Calculated properties

We ran r2SCAN + transition-state theory with r2SCAN vibrations on Si on Ni's site paired with one Ni vacancy in Ni2Si [Pnma] (remark: this method missed its lab check on diffusion in compounds) and found that its log10(D_defect,c / cm² s⁻¹) at 300 °C is -14.6.
When the dissociation of an isolated PO₂H molecule into PO₂ and H⁻ upon capture of a free electron is calculated with B2GP-PLYP-D3(BJ)//ωB97X-D3(BJ) (remark: not checked against measurements), the thermodynamic threshold energy at 0 K is 2.83 eV.
We ran RPBE on the Zr vacancy on Si-terminated CrB-type ZrSi(010) (ideal cut, lowest-energy termination) (remark: the same calculation in r2SCAN missed its lab check on pure metals' adatoms) and found that its hopping barrier along [001] is 2.38 eV, its activation energy for diffusion along [001] (formation + migration), stoichiometric crystal at 300 °C is 4.50 eV, its saddle-point energy for migration along [001] relative to the path's lowest metastable state is 1.76 eV, its migration barrier perpendicular to [001] is 2.53 eV, its E_a of diffusion ⊥ [001], formation energy included, stoichiometric crystal at 300 °C is 4.65 eV and its migration barrier across [001] relative to the lowest metastable state on the path is 1.85 eV.
When Ag on Ga's site in InGaZnO4 [P2/m] (Ga and Zn ordered in rows, charge +1, spin 1/2, about Cs symmetry) is calculated with DD-PBE0 on HSE06 geometries, the combined contribution of all silver atoms to the net spin magnetisation is 0.13 electrons, the combined contribution of all gallium atoms to the net spin magnetisation is -0.01 electrons, the combined contribution of all indium atoms to the net spin magnetisation is 0.00 electrons, the combined contribution of all oxygen atoms to the net spin magnetisation is 0.85 electrons and the combined contribution of all zinc atoms to the net spin magnetisation is 0.03 electrons.